Simulation summary

## BaSrCa2Sb2O (I4mm)
DFT (LDA) results
theoretical minimum direct energy gap: 0.567 eV

## WRh(100) surface (#51), 6.6 Å thick film
rev-vdW-DF2 results
electronic density of states near the Fermi level (within about 0.2 eV): 0.981 states/eV per atom

## WRh2Cu (#139)
DFT-HSE06 results
electronic density of states near the Fermi level (within about 0.2 eV): 0.353 states/eV per atom
Fermi-surface average of v_F: 6.950 10⁵ m/s

## ordered Zr0.5Ti0.5As (#164)
SevenNet-l3i5 (machine-learned potential) results
remark: without LO-TO splitting
highest Γ-point phonon frequency: 243 cm-1